{"compound": "OH2 at an sulfur site in freestanding monolayer 2H-MoS2", "method": "dielectric-dependent range-separated hybrid r²SCAN", "remark": "a charge is only barely stable", "thermodynamically stable charge state with the Fermi level at mid-gap [e]": 0.00, "q_max (stable charge states) [e]": 2, "lowest stable charge state [e]": -1}
{"compound": "amorphous In-Ga-Zn oxide (In:Ga:Zn = 3:2:1)", "system": "In atom (bonded to 5 O; 3.63 Å from the defect) at interstitial H (charge +1; as a hydroxyl; nearest metals Ga at 2.5 Å, In at 2.6 Å, Ga at 2.6 Å, In at 2.7 Å and In at 2.8 Å)", "method": "r2SCAN", "remark": "such values missed their lab check, which had only other elements; a learned potential made the glass", "C_Q(¹¹⁵In) [MHz]": 298, "η (EFG)": 0.45}
{"compound": "layered hexagonal (held flat) AlN with O on 6.25% of the anion sites and compensating vacancies on 2.08% of the cation sites", "system": "clamped to the wurtzite phase's (0001) plane at -1% biaxial strain, Al47N45O3 cell", "method": "r²SCAN+rVV10", "CN_eff(Al)": 3.4, "mean bond length of aluminum atoms [angstrom]": 1.796, "CN_eff(N)": 3.4, "mean bond length of nitrogen atoms [angstrom]": 1.799, "CN_eff(O)": 2.1, "mean bond length of oxygen atoms [angstrom]": 1.746}
{"compound": "aluminum arsenide", "space_group": "F-43m, No. 216", "system": "C substituting for As at the As core of a 90° Shockley partial, Burgers vector 1/6⟨112⟩, line along ⟨110⟩, glide plane (111), core structure: glide set, with the double-period reconstruction, one defect per 16.1 Å of line", "method": "HSE06 on r²SCAN geometries", "remark": "not checked against measurements", "equilibrium charge state q at the dislocation core for E_F = E_VBM + E_g/2 [e]": -1, "thermodynamically stable defect charge state in bulk, midgap Fermi level [e]": -1}
{"compound": "reaction 1/2 [Cu(Me-amd)]2(g) + 1/8 O2(g) → Cu(s) + 3/4 HMe-amd(g) + 1/4 CH3NC(CH3)NCO(g)", "system": "HMe-amd: N,N'-dimethylacetamidine, Me-amd: N,N'-dimethylacetamidinate", "method": "r²SCAN+rVV10//rev-vdW-DF2", "remark": "this method missed its lab check, putting depositions too far uphill", "reaction energy without zero-point or thermal corrections [eV]": -0.92, "Gibbs free energy of reaction at 200 °C and 1 bar partial pressure of each gas [eV]": -1.31, "Gibbs free energy of reaction at 300 °C and 1 bar partial pressure of each gas [eV]": -1.39, "Gibbs free energy of reaction at 400 °C and 1 bar partial pressure of each gas [eV]": -1.47}
{"compound": "wurtzite AlN with Ga on 12.5% of the cation sites and La on 12.5% of the cation sites", "system": "stress-free, one quasi-random Al36Ga6La6N48 cell, uniform polarization reversal through the layered hexagonal structure", "method": "HSE06 on r²SCAN+rVV10 geometries", "calculated band-gap energy (at the transition state) [eV]": 2.9}
{"compound": "IGZO", "space_group": "P2/m, No. 10", "system": "Mg atom occupying a Zn lattice site paired with an In vacancy, with its cations ordered, on the In site with 6 O neighbours at a mean 2.19 Å, net spin 1 μB at charge -2 and 0 μB at charge -3", "method": "HISS", "remark": "the same atoms are lower as another defect; the pair isn't bound at some charges; such barriers missed their lab check, and real ones can be far lower", "classical barrier for electron capture at charge state -2 (configuration-coordinate diagram) [eV]": 0.04, "nonradiative electron capture barrier in the Marcus approximation, charge state -2 before capture [eV]": 0.05, "Marcus activation energy for hole capture by the defect in charge state -3 [eV]": 0.11}
{"compound": "anatase TiO2(001) with a terminal hydroxyl coverage of 4.7 OH/nm²", "system": "reaction O-H* + Ti(OEt)4 → O-Ti(OEt)3* + EtOH (first ligand exchange), 1.28 nm² cell", "method": "r²SCAN+rVV10", "remark": "not checked against measurements; other bonds change too; the path is probably at a poor site", "energy change on going from the separated reactants to the separated products [eV]": -0.90, "desorption energy of the gaseous product [eV]": 0.69}